First-principles data

## gaseous Pt(C2H4)(CO)3, name: tricarbonyl(ethylene)platinum
B2GP-PLYP-D3(BJ)//ωB97X-D3(BJ) results
remark: not checked against measurements
vertical IP: 8.73 eV
adiabatic ionisation energy: 7.93 eV
EA (adiabatic, anion made up of loosely associated fragments): 1.02 eV
anion vertical detachment energy (anion consists of loosely bound fragments): 1.45 eV

## gaseous InBr3(thf), name: tribromo(tetrahydrofuran)indium
ωB97M-V//ωB97X-D3(BJ) results
remark: not checked against measurements
vertical IP: 10.11 eV
adiabatic ionisation energy: 9.26 eV
vertical EA: 0.28 eV
adiabatic EA: 1.58 eV
anion vertical electron detachment energy (VEDE): 2.60 eV

## gaseous Mg(OH)2, name: dihydroxomagnesium
PBE0-D3(BJ)//ωB97X-D3(BJ) results
remark: not checked against measurements
vertical IP: 10.15 eV
adiabatic ionisation energy: 10.12 eV
adiabatic EA: 0.44 eV
anion vertical electron detachment energy (VEDE): 0.95 eV

## gaseous MeNHNH2, name: methylhydrazine
PBE0-D3(BJ)//ωB97X-D3(BJ) results
vertical IP: 9.24 eV
adiabatic ionisation energy: 7.34 eV

## gaseous Zr(MeCp)2, name: bis(methylcyclopentadienyl)zirconium
PBE0-D3(BJ)//ωB97X-D3(BJ) results
remark: not checked against measurements
vertical IP: 5.16 eV
adiabatic ionisation energy: 5.03 eV
vertical EA: 0.34 eV
adiabatic EA: 0.42 eV
anion vertical electron detachment energy (VEDE): 0.37 eV

## gaseous MoCl(CO)3, name: tricarbonylchloromolybdenum
r2SCAN-D4//ωB97X-D3(BJ) results
remark: not checked against measurements
vertical IP: 8.76 eV
adiabatic ionisation energy: 8.52 eV
vertical EA: 3.06 eV
adiabatic EA: 3.51 eV
anion vertical electron detachment energy (VEDE): 3.77 eV

## gaseous TeH(OMe), name: hydrido(methoxo)tellurium
ωB97M-V//ωB97X-D3(BJ) results
remark: not checked against measurements
vertical IP: 8.65 eV
adiabatic ionisation energy: 8.33 eV
adiabatic EA: 0.73 eV
anion vertical electron detachment energy (VEDE): 1.70 eV

## gaseous Mg(NMe2), name: (dimethylamido)magnesium
B2GP-PLYP-D3(BJ)//ωB97X-D3(BJ) results
remark: not checked against measurements
vertical IP: 7.07 eV
vertical EA: 0.98 eV
adiabatic EA: 1.08 eV
anion vertical electron detachment energy (VEDE): 1.11 eV